Simulation summary

Formula & Space group & Case & Functional & Remark & Result & experimental value \\
\hline
MoPt2-type VPt$_{2}$ (110) surface & Immm, #71 & VPt$_{2}$-terminated, with VPt$_{2}$ beneath & r2SCAN & - & sphere-integrated magnetic moment of the topmost vanadium atoms 1.68 μB & - \\
trigonal SrSnTeO$_{6}$ & P312, #149 & substitutional antimony impurity at the tellurium site (Sb$_{\mathrm{Te}}$) & HSE06 & further charges may be stable & (-1/0) charge transition level above the VBM 1.13 eV; (-1/0) charge transition level below the CBM 3.47 eV & - \\
monoclinic Cu$_{2}$CdSiSe$_{3}$S & Cm, #8 & substitutional nitrogen impurity at the selenium site (N$_{\mathrm{Se}}$), 4b (0.13 0.22 0.75), allowed μ$_{i}$ giving the lowest defect E$_{form}$ & r2SCAN with HSE06 band edges & further charges may be stable & formation energy for E$_{F}$ in the middle of the band gap 2.72 eV & - \\
monoclinic NbS$_{2}$Br$_{2}$ & C2/m, #12 & - & r2SCAN+rVV10 & - & layer thickness between outermost atomic planes 4.06 angstrom; d$_{interlayer}$ (bulk) 6.49 angstrom; closest atomic contact between neighboring layers 3.68 angstrom & - \\
Gd$_{1.25}$Y$_{0.75}$Ti$_{2}$O$_{7}$ & Fd$\bar{3}$m, #227 & randomly mixed alloy & r2SCAN & - & mixing enthalpy 0.1 meV atom⁻¹; enthalpic interaction parameter 0.002 eV per shared site; ρ 5.99 g cm⁻³; volume expansion relative to Vegard's rule 0.0 % & - \\
Mg3ZnO4 & P-43m & Li on Zn's site & HSE06 & further charges may be stable & (-1/0) charge transition level above the VBM 1.13 eV; (-1/0) charge transition level below the CBM 3.32 eV & - \\
Mg2HgS3 & Fdd2 & neutral Hg vacancy, Hg-rich & r2SCAN & - & E$_{form}$ 3.20 eV & - \\
tetragonal Sr$_{5}$Cu$_{2}$O$_{8}$ (100) surface & I4/mmm, #139 & SrCu$_{2}$O$_{4}$-terminated, with Sr$_{2}$O$_{2}$ beneath, from the bulk band edges & r2SCAN & - & ionization potential 5.21 eV & - \\
hexagonal BaTiO$_{3}$ (11$\bar{2}$0) surface & P6$_{3}$/mmc, #194 & terminated by a half-occupied layer of O, with O beneath, from the bulk band edges & HSE06 & - & conduction band minimum below the vacuum level 3.46 eV & BaTiO3 (P4mm): electron affinity = 3.82 eV \\
orthorhombic Hg$_{2}$CdSeS$_{2}$ (110) surface & Cmc2$_{1}$, #36 & HgCdSeS-terminated, with Hg$_{2}$S$_{2}$ beneath & r2SCAN+rVV10 & - & change in distance of the outermost Cd atoms from the slab midplane on relaxation -0.52 angstrom; change in distance of the outermost Se atoms from the slab midplane on relaxation 0.23 angstrom; change in distance of the outermost S atoms from the slab midplane on relaxation 0.14 angstrom; change in distance of the outermost Hg atoms from the slab midplane on relaxation -0.52 angstrom & - \\
zircon-type HfSiO$_{4}$ & - & silicon–aluminum complex (Si$_{\mathrm{Hf}}$–Al$_{\mathrm{Si}}$) & HSE06 & Al_Si–Si_Hf can rearrange into a lower defect & association energy for Al$_{\mathrm{Si}}^{×}$ + Si$_{\mathrm{Hf}}^{×}$ -> (Al$_{\mathrm{Si}}$–Si$_{\mathrm{Hf}}$)$^{×}$ (energy released on pairing) 1.04 eV; association energy for Al$_{\mathrm{Si}}$′ + Si$_{\mathrm{Hf}}^{×}$ -> (Al$_{\mathrm{Si}}$–Si$_{\mathrm{Hf}}$)′ (energy released on pairing) 0.69 eV; association energy for Al$_{\mathrm{Si}}$′ + Si$_{\mathrm{Hf}}$′ -> (Al$_{\mathrm{Si}}$–Si$_{\mathrm{Hf}}$)′′ (energy released on pairing) 0.28 eV; association energy for Al$_{\mathrm{Si}}$′ + Si$_{\mathrm{Hf}}$′′ -> (Al$_{\mathrm{Si}}$–Si$_{\mathrm{Hf}}$)′′′ (energy released on pairing) -0.27 eV & - \\
3R-Nb$_{2}$CS$_{2}$ (0001) surface & - & S-terminated, with Nb beneath & r2SCAN+rVV10 & - & change in distance of the outermost S atoms from the slab midplane on relaxation 0.03 angstrom & - \\
MgSe2O5 & Pbcn & (001) surface, ending in Se over O, from the bulk band edges & r2SCAN & - & conduction band minimum below the vacuum level 2.43 eV & - \\
orthorhombic Cs$_{2}$RbInP$_{2}$ & Ibam, #72 & self-localized hole & r2SCAN+rVV10 & no self-trapped carrier was found & self-trapping energy E$_{ST}$ 0.00 eV & - \\
orthorhombic SrB$_{2}$O$_{4}$ & Pbcn, #60 & substitutional fluorine impurity at the oxygen site (F$_{\mathrm{O}}$), 8d site (0.09, 0.24, 0.59) & r2SCAN with HSE06 band edges & - & zero-phonon line energy E$_{ZPL}$ for capture of a hole by the defect with charge -1 4.52 eV; Franck–Condon shift for hole capture at charge -1 2.61 eV; average phonon energy for hole capture in charge state -1 77 meV; classical nonradiative hole-trapping barrier (defect charge -1 before capture) 0.35 eV; vertical emission energy for radiative hole capture by the -1 state 1.90 eV; FWHM at 300 K of the luminescence from hole capture by a centre of charge -1 1.11 eV & - \\
monoclinic LiGaAs$_{2}$O$_{7}$ (001) surface & C2, #5 & terminated by a half-occupied layer of LiGa, with O beneath, from the bulk band edges & HSE06 & - & conduction band minimum below the vacuum level 4.73 eV & - \\